When tetragonal H2O (water) (space group P4_2nm) (+1.2% strain applied along the [001] axis) is calculated with DFT-LDA (remark: doubtful), the m_h* (harmonic average over directions) is 1.821 m_e. When trigonal LiSrLaZr3O9 (space group P3m1) is calculated with GGA-PBE, the m_h* (harmonic average over directions) is 1.614 m_e. We ran mBJ on orthorhombic magnesium metasilicate perovskite (+0.75% strain applied along the [100] axis) and found that its m_h* (harmonic average over directions) is 1.711 m_e. When hexagonal GaNbC2 (space group P6_3mc) ((11-20) biaxial strain, ε = +3%) is calculated with GGA-PBE (remark: doubtful: the gap is so narrow that the bands may be inverted), the m_h* (harmonic average over directions) is 0.853 m_e.